Computed values

When BaO2Pb [P4/mmm, #123] (fixed BaCaO2 cell) is calculated with MACE-MPA-0 (machine-learned potential), the elastic constant C44 is 35.16 GPa, the Poisson's ratio (Hill average) is 0.337, the longitudinal speed of sound in a polycrystal is 4.450 km/s, the transverse speed of sound in a polycrystal is 2.209 km/s and the elastic Debye temperature is 279.3 K.

We ran PET-OMat-S (machine-learned potential) on Cs2CeI6 [P-3m1] and found that its elastic constant C44 is 2.51 GPa, its Poisson's ratio (Hill average) is 0.265, its longitudinal speed of sound in a polycrystal is 1.640 km/s, its transverse speed of sound in a polycrystal is 0.928 km/s and its elastic Debye temperature is 83.17 K.

When La6CuPdAl6Si4 [P-62m] is calculated with PET-MAD-S 1.6 (machine-learned potential), the elastic constant C44 is 55.93 GPa, the Poisson's ratio (Hill average) is 0.322, the longitudinal speed of sound in a polycrystal is 4.396 km/s, the transverse speed of sound in a polycrystal is 2.251 km/s and the elastic Debye temperature is 266.7 K.

We ran SevenNet-0+D3(BJ) (machine-learned potential) on Ba2CaF2Se2 [P-4m2, #115] and found that its elastic constant C44 is 21.97 GPa, its Poisson's ratio (Hill average) is 0.299, its longitudinal speed of sound in a polycrystal is 3.888 km/s, its transverse speed of sound in a polycrystal is 2.081 km/s and its elastic Debye temperature is 231.0 K.

We ran r²SCAN on CdPtSn [F-43m, #216] and found that its elastic constant C44 is 27.54 GPa, its Poisson's ratio (Hill average) is 0.386, its longitudinal speed of sound in a polycrystal is 3.606 km/s, its transverse speed of sound in a polycrystal is 1.552 km/s and its elastic Debye temperature is 187.2 K.

When ZrIr2SiGe [I4mm] is calculated with PET-OMat-S (machine-learned potential), the elastic constant C44 is 38.44 GPa, the Poisson's ratio (Hill average) is 0.347, the longitudinal speed of sound in a polycrystal is 4.798 km/s, the transverse speed of sound in a polycrystal is 2.323 km/s and the elastic Debye temperature is 305.9 K.

We ran MACE-MPA-0 (machine-learned potential) on AsS4Sc4 [I4/m, #87] and found that its elastic constant C44 is 41.41 GPa, its Poisson's ratio (Hill average) is 0.204, its longitudinal speed of sound in a polycrystal is 6.362 km/s, its transverse speed of sound in a polycrystal is 3.878 km/s and its elastic Debye temperature is 469.1 K.

When Lu2SeSi [R-3m, #166] is calculated with MACE-MPA-0 (machine-learned potential), the elastic constant C44 is 63.28 GPa, the Poisson's ratio (Hill average) is 0.253, the longitudinal speed of sound in a polycrystal is 3.967 km/s, the transverse speed of sound in a polycrystal is 2.282 km/s and the elastic Debye temperature is 265.2 K.

We ran PET-MAD-S 1.6 (machine-learned potential) on LaRhGa4Si2 [P4/mmm] (on the lattice of LaRhAl4Si2) and found that its elastic constant C44 is 50.02 GPa, its Poisson's ratio (Hill average) is 0.307, its longitudinal speed of sound in a polycrystal is 4.682 km/s, its transverse speed of sound in a polycrystal is 2.472 km/s and its elastic Debye temperature is 313.9 K.

When Cd3Nb [Pm-3m, #221] is calculated with WC, the elastic constant C44 is 72.25 GPa, the Poisson's ratio (Hill average) is 0.289, the longitudinal speed of sound in a polycrystal is 4.439 km/s, the transverse speed of sound in a polycrystal is 2.418 km/s and the elastic Debye temperature is 300.9 K.

When Heusler TiRu2Al [Fm-3m] is calculated with GGA-PBEsol, the elastic constant C44 is 102.3 GPa, the Poisson's ratio (Hill average) is 0.308, the longitudinal speed of sound in a polycrystal is 6.569 km/s, the transverse speed of sound in a polycrystal is 3.460 km/s and the elastic Debye temperature is 481.8 K.

We ran PET-OMat-S (machine-learned potential) on AgCu2Sb4 [R-3m, #166] and found that its elastic constant C44 is 10.78 GPa, its Poisson's ratio (Hill average) is 0.431, its longitudinal speed of sound in a polycrystal is 3.205 km/s, its transverse speed of sound in a polycrystal is 1.119 km/s and its elastic Debye temperature is 133.2 K.